First-principles data

According to DFT-HSE06, hexagonal Ag2 Cr3 S6 Te1 (P6̄2m) has a calculated band gap of 0.00 eV. At the RPBE level, trigonal Cd2 Mg2 Se3 Te1(112̄0) surface (P3m1) (6.6 Å thick film) shows an electron affinity of 3.43 eV. According to DFT-PBE, orthorhombic Ba4 O8 Pb1 Sn1 (Cmmm) has a calculated band gap of 1.63 eV. According to DFT-PBEsol, a Nb(Ti) center in trigonal Al1 C1 Ta1 Ti1 (P3̄m1) (25% Nb substitution) has a density of states within about 0.4 eV of the Fermi level of 0.327 states/eV per atom. At the HSE06@PBE level, trigonal C2 Na2 Pt1 (P3̄m1) shows a calculated smallest direct gap of 1.066 eV. According to DFT-r2SCAN, orthorhombic ruthenium diboride(100) surface (8.6 Å thick film) has a surface energy of 2.67 J/m². According to DFT-PBE, the (110) surface of TaTiC2 (P4/mmm) (4.4 Å film) has a density of states within about 0.2 eV of the Fermi level of 0.364 states/eV per atom. According to DFT-PBEsol, rutile vanadium dioxide(100) surface (4.5 Å thick film) has a surface energy of 0.82 J/m². According to DFT-PBEsol, monoclinic Hf1 N6 Ti5(100) surface (C2/m) (9.0 Å thick film) has a mean distance to the nearest neighbour of 2.039 Å, a distance between the film's outermost nuclei of 7.497 Å and a shortest distance between two atoms of 1.974 Å. According to DFT-PBEsol, chalcopyrite zinc germanium phosphide(110) surface (7.7 Å thick film) has a surface energy of 0.87 J/m². According to PBE+D3(BJ), a V(Se)× center (site 2 of 5) in trigonal Hf1 Se10 Ti4 (P3̄m1) (supercell of 45 atoms) has a density of states within about 0.4 eV of the Fermi level of 0.374 states/eV per atom. At the DFT-r2SCAN level, Ag substituting for Au in TiAu4 (C2/m) (1 in 24) (remark: doubtful: it includes the strain energy of another functional's geometry) shows a substitution energy of 0.21 eV.